Within PBEsol, F atoms randomly occupying interstitial sites in Al₃Sc [Pm-3m, #221] (5.8 per 100 lattice sites) (remark: the interstitials may not be on their most stable site) is found to have a N(EF) of 0.35 states/(eV atom).

Randomly placed N atoms on Cu sites in CuAl [C2/m] (6.0 per 100 lattice sites, or 12% of the Cu sites) was studied in LDA on PBEsol geometries (remark: the lattice partly rebuilt itself on relaxing), where its N(EF) equals 0.25 states/(eV atom).

Within PBEsol on rescaled r2SCAN geometries, a freestanding 0.66 nm thick membrane with (112) surface orientation, made of NbP [I4₁md, #109] (6 atomic layers, unlike faces with the top one Nb-terminated, with 3.4 Cl atoms/nm² adsorbed in an ordered layer on the top face) (remark: functionals differ widely on its moments) is found to have a DOS(EF) normalised by the number of atoms in the conductor of 0.788 states/(eV atom).

Within PBEsol on rescaled r2SCAN geometries, an unsupported nanowire of diameter 0.75 nm with its axis along [100], made of Ru₂Al₃ [I4/mmm, #139] (10 atoms per repeat, as Al6Ru4) (remark: functionals differ widely on its moments) is found to have a N(EF) of 0.848 states/(eV atom).

An unsupported nanowire of diameter 0.46 nm with its axis along [10-10], made of Al₃Ir [P6₃/mmc, #194] (8 atoms per repeat, as Al6Ir2) was studied in RPBE on rescaled r2SCAN geometries (remark: partly reconstructed from the ideal cut), where its N(EF) equals 0.936 states/(eV atom).

Within PBEsol, amorphous Ti36Si54O10 (melt-quenched) (remark: not fully relaxed; a learned potential made the glass) is found to have a DOS at the Fermi level of 0.51 states/(eV atom).

Within r2SCAN, a free-standing 1.15 nm diameter [100] nanowire of Al3Zr [I4/mmm] (D023 structure, 24 atoms per repeat, as Al18Zr6) (remark: magnetic here, unlike the bulk, perhaps spuriously; functionals differ widely on its moments; another spin state competes) is found to have a N(EF) of 0.478 states/(eV atom).

Within LDA on PBEsol geometries, Cu randomly substituted for W in W [Im-3m, #229] (6.0 per 100 lattice sites) is found to have a N(EF) of 0.49 states/(eV atom).

Within PBEsol on rescaled r2SCAN geometries, a freestanding 3.02 nm thick membrane with (0001) surface orientation, made of MoP [P-6m2, #187] (19 atomic layers, both faces Mo-terminated, with 5.5 N atoms/nm² adsorbed in an ordered layer on the top face) is found to have a DOS(EF) normalised by the number of atoms in the conductor of 0.495 states/(eV atom).

A freestanding 3.02 nm thick membrane with (111) surface orientation, made of ScAl [Pm-3m, #221] (31 atomic layers, both faces Al-terminated) was studied in RPBE on rescaled r2SCAN geometries, where its N(EF) equals 0.471 states/(eV atom).

A freestanding 1.86 nm thick membrane with (110) surface orientation, made of RuSi [Pm-3m, #221] (9 atomic layers) was studied in PBEsol on rescaled r2SCAN geometries, where its N(EF) equals 0.267 states/(eV atom).

A free-standing 0.42 nm diameter [001] nanowire of ZrSi2 [Cmcm] (3 atoms per repeat, as ZrSi2) was studied in PBEsol on rescaled r2SCAN geometries (remark: another spin state competes), where its N(EF) equals 0.982 states/(eV atom).

S randomly substituted for Ru in Ru [P6₃/mmc, #194] (12.0 per 100 lattice sites) was studied in LDA on PBEsol geometries (remark: many defects may have changed form on relaxing), where its N(EF) equals 0.86 states/(eV atom).

Within LDA on PBEsol geometries, Ga randomly substituted for Al in Al [Fm-3m, #225] (5.8 per 100 lattice sites) is found to have a N(EF) of 0.40 states/(eV atom).

Ta₅₄Al₃₆N₁₀ in amorphous form (melt-quenched) was studied in PBEsol (remark: a learned potential made the glass), where its DOS at the Fermi level equals 0.53 states/(eV atom).

A freestanding 0.42 nm thick membrane with (110) surface orientation, made of PtAl₂ [Fm-3m, #225] (2 atomic layers) was studied in r2SCAN, where its N(EF) equals 0.944 states/(eV atom).